{"compound": "Br5ClK2Re", "space_group": "I4mm, #107", "method": "r2SCAN+rVV10 shifted to the HSE06 gap", "onset of direct absorption at 1 per μm [eV]": 3.08, "theoretical onset above band gap [eV]": 0.52, "onset of direct absorption at 10 per μm [eV]": 3.14, "direct absorption at 589 nm [per μm]": 0.00, "efficiency of an ideal solar cell 0.5 μm thick by direct absorption [%]": 2.9}
{"compound": "CdCu2GeSeTe3", "space_group": "Cm, #8", "method": "r2SCAN+rVV10", "elastic constant (C44) [GPa]": 31.5, "elastic constant (C55) [GPa]": 31.3, "elastic constant (C66) [GPa]": 14.6, "elastic constant (C15) [GPa]": -0.8, "elastic constant (C25) [GPa]": 0.6, "elastic constant (C35) [GPa]": -0.3}
{"compound": "CaPo2Sr", "space_group": "R-3m, #166", "method": "r2SCAN+rVV10 shifted to the HSE06 gap", "refractive index at 589 nm (across c)": 2.92, "refractive index at 589 nm (along c)": 2.93}
{"compound": "W2MnB2", "space_group": "Immm", "method": "r²SCAN", "states at the Fermi level [per eV per atom]": 0.46}
{"compound": "Co2ZnSn", "space_group": "Fm-3m", "method": "r²SCAN", "interband ε2 (0.5 eV)": 21, "interband ε2 (0.75 eV)": 22, "interband ε2 (1 eV)": 22, "interband ε2 (1.25 eV)": 20, "interband ε2 (1.5 eV)": 18, "interband ε2 (2 eV)": 15}
{"compound": "Fe-Rh-Ir compound FeRh2Ir", "space_group": "Cmmm, #65", "method": "r²SCAN", "mean Bader basin volume (Fe) [Å³]": 10.1, "mean Bader basin volume (Rh) [Å³]": 14.3, "mean Bader basin volume (Ir) [Å³]": 15.6}
{"compound": "Ni5GaB (nickel gallium boride)", "space_group": "P4/mmm, #123", "method": "r²SCAN", "volume [Å³/atom]": 10.3}
{"compound": "Ba-Ga-Sn compound Ba2Ga5Sn3", "space_group": "C2/c, #15", "method": "r²SCAN", "bulk modulus [GPa]": 48}
{"compound": "K2Cu2Cl7 (potassium copper chloride)", "space_group": "P-1, #2", "method": "r2SCAN+rVV10", "mean electron effective mass [m_e]": 3.30}
{"compound": "B2BaC2", "space_group": "P4/mbm, #127", "method": "r²SCAN", "reflectance (450 nm) [%]": 20, "reflectance (550 nm) [%]": 23, "reflectance (633 nm) [%]": 28, "reflectance (650 nm) [%]": 30}
{"compound": "MgPtO3 (magnesium platinum oxide)", "space_group": "R3c, #161", "method": "HSE", "theoretical least direct gap [eV]": 2.82, "theoretical band gap with spin-orbit coupling [eV]": 2.73, "theoretical least direct gap with spin-orbit coupling [eV]": 2.80}
{"compound": "C11H9N3O2", "space_group": "P21", "method": "r2SCAN+rVV10", "distance to the next valence band [eV]": 0.00}